Calculated properties

crystal, space group, case, functional, remark, result
rhombohedral BTO, "R3m, #160", Cu interstitial defect (Cu_i), G0W0 from r2SCAN + r2SCAN relaxation energies, a lower state may be missing; less sure for a partly filled d or f shell; the host's gap is unsure; not converged with the cell's size; not checked against measurements, (+3/+2) charge transition level above the VBM 1.12 eV; (+2/+1) charge transition level above the VBM 2.55 eV
a-HfO2 slab with 6.7 surface OH per nm², -, "reaction OH* + aniline → NHPh* + H2O, in-plane cell area 1.19 nm²", ωB97M-V//r2SCAN+rVV10, r2SCAN+rVV10 missed its lab check on barriers; one patch of a glass that a learned potential made, activation energy Ea referenced to the adsorbed state 1.20 eV; TS energy relative to separated reactants -0.29 eV
gas-phase dissociative electron attachment e⁻ + SiEtCl → SiCl + C2H5⁻, -, -, ωB97M-V//ωB97X-D3(BJ), not checked against measurements, reaction threshold energy from thermochemistry at 0 K 3.26 eV
reaction MnCl(CO)3(g) + e⁻ → Mn(CO)3⁻(g) + Cl(g), -, -, B2GP-PLYP-D3(BJ)//ωB97X-D3(BJ), not checked against measurements; the double hybrid and the other functionals disagree; a ground state's spin is unsure, reaction threshold energy from thermochemistry at 0 K 4.31 eV